DFT results

## N1 Nb1 [Fm-3m]
revPBE results
remark: doubtful
density of states within about 0.2 eV of the Fermi level: 0.459 states/eV per atom

## Ce1 Ni4 Zr1 [F-43m], uniaxial strain ∥ [111]: +1%
LDA results
volume: 13.8 Å³ per atom

## Ti2Nb2Si3Ge [Pmm2]
PET-OMAD-S (machine-learned potential) results
remark: without LO-TO splitting
top optical phonon: 429 cm⁻¹

## In4AsN3 [Cm]
PBEsol results
density of states within about 0.2 eV of the Fermi level: 0.115 states/eV per atom

## Hf4 N5 Nb1 [R-3m]
PBEsol results
calculated band gap: 0.00 eV

## CuInSe2 [P3m1], -1% biaxial strain in the (0001) plane
PET-MAD-S 1.6 (machine-learned potential) results
lowest optical phonon at the zone centre (negative if imaginary): 32.80 cm⁻¹

## Mg1 Re1 S6 Sr2 [I4/m]
PBE results
volume: 21.9 Å³ per atom

## Ge2 O6 Sn1 Zr1 [R3m], +2% (10-10) biaxial strain, out-of-plane dimension fixed
B3LYP results
calculated band gap: 3.77 eV

## Mo1 S1 Se1, nanosheet
PBEsol results
remark: doubtful
electron affinity: 4.32 eV

## Co1 Na5 O2 S1 [P4/mmm], -0.5% biaxial strain parallel to (001)
revTPSS results
largest spin moment on one atom: 1.765 μB

## Co2 Ni1 Ru2 Si10 [R3m], +1% biaxial strain parallel to (0001)
CHGNet 0.3.0 (machine-learned potential) results
volume: 14.0 Å³ per atom

## rutile TaO2 [P42/mnm], at 9 GPa
PBEsol results
lattice constant a: 4.908 Å
lattice constant c: 2.821 Å
density: 10.41 g/cm³
mean distance to the nearest neighbour: 1.984 Å
shortest distance from Ta to its first shell of neighbours: 1.984 Å
longest distance from Ta to its first shell of neighbours: 2.049 Å
measured: TaO2 (tetragonal, P42/mnm) at ambient pressure: density = 10 g/cm³ (298 K); TaO2 (δ, tP6, P42/mnm) at ambient pressure: a = 4.71 Å

## In2Al4N3Sb3 [P3m1]
optB88-vdW results
density of states within about 0.4 eV of the Fermi level: 0.269 states/eV per atom

## anti-CdCl2-type Cs2O [R-3m]
PBEsol results
mean electron mass: 0.36 electron masses

## C1 Ge3 Si4 [P-43m], uniaxial strain ∥ [111]: -1.5%
AM05 results
volume: 17.7 Å³ per atom

## Ag1 Ta3 [Pm-3m]
PBEsol results
lowest optical phonon at the zone centre (negative if imaginary): 120.6 cm⁻¹

## Mo7 Ti1 [C2/m], uniaxial strain ∥ [001]: -3%
EAM (force field) results
energy relative to the unstrained cell: 13.74 meV/atom
uniaxial stress, positive in tension: -9.689 GPa

## Fe3Si [Pm-3n]
TPSS results
calculated band gap: 0.00 eV
measured: Fe3Si (Fm-3m): band gap = 0 eV (metallic, no gap)

## Sr2TiRuO6 [P4/mmm]
LDA results
volume: 11.5 Å³ per atom

## Sc4InN5 [I4/mmm]
PET-OMAD-S (machine-learned potential) results
volume: 11.4 Å³ per atom

## Mo1 Si6 W2 [C2/m], uniaxial strain ∥ [001]: +2.4%
PBE results
lattice constant a: 8.509 Å
lattice constant b: 3.209 Å
lattice constant c: 9.910 Å
density: 8.419 g/cm³
mean distance to the nearest neighbour: 2.600 Å
shortest distance from W to its first shell of neighbours: 2.627 Å

## NaLiBi2Se4 [P4mm]
PET-OMat-S (machine-learned potential) results
energy of formation: -0.65 eV per atom

## ordered In0.5Al0.5Sb [P-4m2], uniaxial strain ∥ [001]: +1.6%
PBE results
lowest optical phonon at the zone centre (negative if imaginary): 52.53 cm⁻¹

## Ca2 O1 Sb2 Sr2 [Imm2]
PBEsol results
bulk modulus: 44 GPa